First-principles data

Crystal  Space group  System  Theory  Result
MgTiN2  R-3m, #166  -  PET-MAD-S 1.6 (machine-learned potential)  volume 9.9 Å³/atom
Cd2HgSeTe2  Cm, #8  +1.12% shear deformation between [001] and [010]  Stillinger-Weber (force field)  energy relative to the unstrained cell 0.304 meV/atom; shear stress 0.275 GPa